{"compound": "NbRhSe2Te2", "space_group": "Pm, monoclinic", "method": "rev-vdW-DF2", "density of states within about 0.4 eV of the Fermi level [states/eV per atom]": 0.302}
{"compound": "MoCrSr4O8", "space_group": "Cmmm, orthorhombic", "method": "v2-sregTM", "net magnetic moment [μB per atom]": 0.2}
{"compound": "MnP-type FeAs", "space_group": "Pnma, orthorhombic", "method": "HSE06", "remark": "not the ground state", "density of states within about 0.2 eV of the Fermi level [states/eV per atom]": 0.347, "spin polarisation near the Fermi level [%]": -8.84, "largest spin moment on one atom [μB]": 2.245, "measured": "ordered moment = 0.5 μB (MnP type, for Fe, double-helical spin order)"}
{"compound": "GaIr2Ca3", "space_group": "R-3c, rhombohedral", "system": "lithium incorporated on the gallium sublattice (LiGa), 1 out of 4", "method": "MS1", "density of states within about 0.4 eV of the Fermi level [states/eV per atom]": 0.476}
{"compound": "KLaYMnO5", "space_group": "Imm2", "method": "HISS", "remark": "doubtful", "calculated band gap [eV]": 2.0}
{"compound": "Zn3Be2SSe4", "space_group": "I-4m2, tetragonal", "method": "SevenNet-l3i5 (machine-learned potential)", "bulk modulus [GPa]": 70}
{"compound": "Al2In4P5As", "space_group": "Pmm2, orthorhombic", "system": "gallium incorporated on the aluminum sublattice (GaAl) (site 1 of 2), 1 out of 4", "method": "r2SCAN", "substitution energy [eV]": 0.5}
{"compound": "CdI2-type NiO2", "system": "phosphorus incorporated on the oxygen sublattice (PO), 1 out of 18", "method": "r2SCAN+rVV10", "net spin moment of the cell [μB]": 1, "largest spin moment on one atom [μB]": 0.387}
{"compound": "alpha-Sn(311)", "system": "9.9 Å thick hydrogen-passivated film", "method": "r2SCAN+rVV10", "calculated band gap [eV]": 0.9, "measured": "bulk Sn (α, Fd-3m): band gap = 0.0 eV (300 K)"}
{"compound": "Ti6C3N2(110)", "space_group": "C2/m, monoclinic", "system": "film thickness 8.7 Å", "method": "PBEsol", "surface energy [J/m²]": 3.0}
{"compound": "AlZn5Ag4(101)", "space_group": "P4/mmm, tetragonal", "system": "film thickness 11.0 Å", "method": "HSE06", "calculated band gap [eV]": 0.0}
{"compound": "Y2Ge3N4O3", "system": "(100) film, about 8 Å thick (on the ordered crystal's own axes)", "method": "MS-B86bl", "electron affinity [eV]": 3.5}
{"compound": "Sc7P3", "space_group": "P63mc, hexagonal", "system": "niobium incorporated on the scandium sublattice (NbSc) (site 1 of 3), 1 out of 28", "method": "r2SCAN", "substitution energy [eV]": 0.2}
{"compound": "Ti2HfMgO7", "space_group": "C2, monoclinic", "system": "neutral oxygen-site vacancy (VO) (site 2 of 4), 33-atom simulation cell", "method": "r2SCAN", "calculated widest gap near the Fermi level [eV]": 3.213, "calculated gap between filled and empty levels [eV]": 1.006}
{"compound": "Pt4Mo", "space_group": "C2/m, monoclinic", "system": "zinc incorporated on the platinum sublattice (ZnPt), 1 out of 24", "method": "r2SCAN", "substitution energy [eV]": -0.7}
{"compound": "Mg2NiAg", "space_group": "P4/mmm", "system": "neutral Ni vacancy, 32-atom cell, from the pure elements", "method": "HSE06", "remark": "doubtful: it includes the strain energy of another functional's geometry", "formation energy [eV]": 0.5}
{"compound": "Zr3Hf4N8", "space_group": "C2/m, monoclinic", "system": "tungsten incorporated on the zirconium sublattice (WZr) (site 2 of 2), 1 out of 6", "method": "PBEsol", "substitution energy [eV]": 3.6}
{"compound": "Sr2PdAg", "space_group": "Fm-3m", "system": "(110) surface, 7.9 Å film", "method": "r2SCAN", "calculated band gap [eV]": 0.0}
{"compound": "K2PbO3", "space_group": "Cmc21", "method": "HSE06", "calculated widest gap near the Fermi level [eV]": 2.788, "calculated gap between filled and empty levels [eV]": 2.788}
{"compound": "monoclinic VInO4", "space_group": "C2/m, monoclinic", "system": "tantalum incorporated on the vanadium sublattice (Ta_V) (site 1 of 2), 1 out of 4", "method": "DD-RSH-CAM", "calculated widest gap near the Fermi level [eV]": 6.615, "calculated gap between filled and empty levels [eV]": 6.615}
{"compound": "BaCuAs", "space_group": "P63/mmc", "method": "PBEsol", "density of states within about 0.4 eV of the Fermi level [states/eV per atom]": 0.182}
{"compound": "Li9Sb2As", "space_group": "Immm", "method": "r2SCAN", "mean distance from As to its 8 nearest neighbours [Å]": 2.651}
{"compound": "ZnCoSrP", "space_group": "P4/nmm, tetragonal", "system": "neutral phosphorus-site vacancy (VP), 32-atom simulation cell", "method": "HSE06", "remark": "doubtful", "net spin moment of the cell [μB]": 9.726}
{"compound": "GaIn3N2As2", "space_group": "Cm, monoclinic", "system": "neutral indium-site vacancy (VIn) (next to 1 N), 48-atom simulation cell", "method": "PBEsol+D3(BJ)", "calculated gap between filled and empty levels [eV]": 0.000}